First-principles data

At the SevenNet-0 (machine-learned potential) level, CuIn (space group P63/mmc) shows a lowest zone-center optical phonon frequency (negative if imaginary) of 80.01 cm^-1.